DFT results

* reaction SbHBr2(g) + e⁻ → SbBr2(g) + H⁻(g): B2GP-PLYP-D3(BJ)//ωB97X-D3(BJ) (remark: not checked against measurements) thermochemical reaction threshold ΔE(0 K) 1.96 eV